Simulation summary

With r2SCAN+U, we obtain for tetragonal Rb2PuTa2O7 in I4/mmm, tetragonal a quadrupole coupling size (Ta) of 1559 MHz and a highest NQR line (Ta) of 333 MHz.
With r²SCAN, we obtain for orthorhombic Sr3MgIn in Cmcm, orthorhombic a quadrupole coupling size (In) of 43.1 MHz and a highest NQR line (In) of 7.16 MHz.
With r²SCAN, we obtain for orthorhombic BaNiScS3 in Cmcm, orthorhombic a quadrupole coupling size (Ni) of 38.5 MHz, a highest NQR line (Ni) of 19.6 MHz, a field gradient Vzz (Sc) of 1.14 ×10²¹ V/m², a field gradient's asymmetry (Sc) of 0.11, a quadrupole coupling size (Sc) of 6.09 MHz and a highest NQR line (Sc) of 1.30 MHz.
Calculations on C10H10Cl2CoN2O2 in C2/c with r2SCAN+rVV10 yield a quadrupole coupling size (Co) of 15.4 MHz, a highest NQR line (Co) of 3.20 MHz, a field gradient Vzz (O) of 12.0 ×10²¹ V/m², a field gradient's asymmetry (O) of 0.83, a quadrupole coupling size (O) of 7.45 MHz and a highest NQR line (O) of 2.03 MHz.
Calculations on orthorhombic AuHfN in Pmmn, orthorhombic with r²SCAN yield a quadrupole coupling size (N) of 0.502 MHz and a highest NQR line (N) of 0.409 MHz.
Calculations on trigonal AlPaGeO6 in P-31c, trigonal with r²SCAN yield a quadrupole coupling size (O) of 3.49 MHz and a highest NQR line (O) of 0.935 MHz.
Calculations on monoclinic Ca2Cu2Ge in C2/c, monoclinic with r²SCAN yield a quadrupole coupling size (Cu) of 47.7 MHz, a highest NQR line (Cu) of 23.9 MHz, a field gradient Vzz (Ge) of -2.34 ×10²¹ V/m², a field gradient's asymmetry (Ge) of 0.24, a quadrupole coupling size (Ge) of 11.1 MHz and a highest NQR line (Ge) of 1.84 MHz.
Calculations on orthorhombic Cs2In2As2O7 in Imm2, orthorhombic with r²SCAN yield a quadrupole coupling size (As) of 175 MHz and a highest NQR line (As) of 87.7 MHz.
With r²SCAN, we obtain for tetragonal La2RuOsP2O2 in P-4m2, tetragonal a quadrupole coupling size (Ru) of 72.3 MHz, a highest NQR line (Ru) of 21.7 MHz, a field gradient Vzz (P) of -3.06 ×10²¹ V/m² and a field gradient's asymmetry (P) of 0.04.
Calculations on orthorhombic NaCaVO4 in Cmcm, orthorhombic with r²SCAN yield a quadrupole coupling size (Ca) of 5.30 MHz, a highest NQR line (Ca) of 1.09 MHz, a field gradient Vzz (V) of 2.10 ×10²¹ V/m², a field gradient's asymmetry (V) of 0.33, a quadrupole coupling size (V) of 2.64 MHz and a highest NQR line (V) of 0.559 MHz.
With r2SCAN+U, we obtain for BaMn2V2O8 in I41/acd a quadrupole coupling size (Mn) of 11.8 MHz, a highest NQR line (Mn) of 3.24 MHz, a field gradient Vzz (V) of -1.20 ×10²¹ V/m², a field gradient's asymmetry (V) of 0.95, a quadrupole coupling size (V) of 1.51 MHz and a highest NQR line (V) of 0.293 MHz.
With r²SCAN, we obtain for trigonal Hf4Bi2SbAs in P-3m1, trigonal a quadrupole coupling size (Sb) of 37.9 MHz, a highest NQR line (Sb) of 11.4 MHz, a field gradient Vzz (As) of 0.20 ×10²¹ V/m², a field gradient's asymmetry (As) of 0.00, a quadrupole coupling size (As) of 1.49 MHz and a highest NQR line (As) of 0.743 MHz.
Calculations on monoclinic RbPaSe2Cl in P2_1/m, monoclinic with r2SCAN+rVV10 yield a quadrupole coupling size (Cl) of 6.71 MHz and a highest NQR line (Cl) of 3.37 MHz.
Calculations on triclinic C11H11IN4O in P-1, triclinic with r2SCAN+rVV10 yield a quadrupole coupling size (I) of 68.5 MHz and a highest NQR line (I) of 20.3 MHz.
With r²SCAN, we obtain for TaNbGaC in P63mc a quadrupole coupling size (Nb) of 26.5 MHz, a highest NQR line (Nb) of 4.41 MHz, a field gradient Vzz (Ga) of -13.3 ×10²¹ V/m², a field gradient's asymmetry (Ga) of 0.00, a quadrupole coupling size (Ga) of 55.0 MHz and a highest NQR line (Ga) of 27.5 MHz.
Calculations on monoclinic Pt2GaGe in P2_1/m, monoclinic with r²SCAN yield a quadrupole coupling size (Ge) of 35.5 MHz and a highest NQR line (Ge) of 5.62 MHz.
With r²SCAN, we obtain for orthorhombic SrHfNi10 in Pmmm, orthorhombic a quadrupole coupling size (Hf) of 1969 MHz and a highest NQR line (Hf) of 420 MHz.
Calculations on Pd7InGe2 in I4/mmm with r²SCAN yield a quadrupole coupling size (Ge) of 2.39 MHz and a highest NQR line (Ge) of 0.398 MHz.
Calculations on CaCu(CO3)2 in P-1 with r2SCAN+U yield a quadrupole coupling size (Cu) of 100 MHz, a highest NQR line (Cu) of 50.1 MHz, a field gradient Vzz (C) of 2.95 ×10²¹ V/m² and a field gradient's asymmetry (C) of 0.27.
Calculations on tetragonal CaPdGaGe2 in I4mm, tetragonal with r²SCAN yield a quadrupole coupling size (Pd) of 27.5 MHz, a highest NQR line (Pd) of 8.24 MHz, a field gradient Vzz (Ga) of -5.93 ×10²¹ V/m², a field gradient's asymmetry (Ga) of 0.00, a quadrupole coupling size (Ga) of 24.5 MHz and a highest NQR line (Ga) of 12.3 MHz.
With r2SCAN+rVV10, we obtain for orthorhombic CsLa2CuSe3S in Cmcm, orthorhombic a quadrupole coupling size (La) of 8.61 MHz, a highest NQR line (La) of 1.70 MHz, a field gradient Vzz (Cu) of -2.47 ×10²¹ V/m², a field gradient's asymmetry (Cu) of 0.50, a quadrupole coupling size (Cu) of 13.1 MHz and a highest NQR line (Cu) of 6.85 MHz.
With r2SCAN+U+rVV10, we obtain for RbCrSn2Cl8 in P-1 a quadrupole coupling size (Cr) of 6.44 MHz, a highest NQR line (Cr) of 3.34 MHz, a field gradient Vzz (Sn) of -11.5 ×10²¹ V/m² and a field gradient's asymmetry (Sn) of 0.23.
Calculations on tetragonal CaMg30TiO32 in P4/mmm, tetragonal with r2SCAN+U yield a quadrupole coupling size (Ti) of 31.2 MHz and a highest NQR line (Ti) of 6.49 MHz.
Calculations on tetragonal CuAu2Zn in P4/mmm, tetragonal with r²SCAN yield a quadrupole coupling size (Zn) of 1.63 MHz and a highest NQR line (Zn) of 0.489 MHz.
Calculations on monoclinic CoHfF6 in C2/m, monoclinic with r2SCAN+U+rVV10 yield a quadrupole coupling size (Hf) of 1760 MHz and a highest NQR line (Hf) of 342 MHz.
Calculations on tetragonal BaFeZnGa2 in P4/mmm, tetragonal with r²SCAN yield a quadrupole coupling size (Ga) of 64.0 MHz and a highest NQR line (Ga) of 32.4 MHz.
With r²SCAN, we obtain for orthorhombic calcium hafnate in Imma, orthorhombic a quadrupole coupling size (Hf) of 576 MHz and a highest NQR line (Hf) of 123 MHz.
Calculations on Na4La3ScTe8 in R-3m with r2SCAN+rVV10 yield a quadrupole coupling size (Sc) of 1.17 MHz and a highest NQR line (Sc) of 0.250 MHz.
Calculations on Rb3CrNp3Se8 in R-3m with r2SCAN+rVV10 yield a quadrupole coupling size (Cr) of 3.50 MHz and a highest NQR line (Cr) of 1.75 MHz.
Calculations on InGaSe3 in P61 with r2SCAN+rVV10 yield a quadrupole coupling size (Ga) of 10.9 MHz and a highest NQR line (Ga) of 6.29 MHz.
Calculations on orthorhombic perovskite magnesium titanate in Pnma, orthorhombic with r²SCAN yield a quadrupole coupling size (Ti) of 12.5 MHz and a highest NQR line (Ti) of 2.66 MHz.
With r²SCAN, we obtain for orthorhombic Tb2Co2Al in Immm, orthorhombic a quadrupole coupling size (Al) of 7.99 MHz and a highest NQR line (Al) of 2.18 MHz.